Calculated properties

crystal, space group, functional, result
La₃Si, Pnma, GGA-PBEsol, compression modulus 42 GPa
Ga₂SiTa₅, I4/mcm, r²SCAN, compression modulus 205 GPa
Cl₂GeS, Pnna, HSE, computed electronic band gap 4.20 eV
InY₄Zn₃, R3̄m, r²SCAN, compression modulus 64 GPa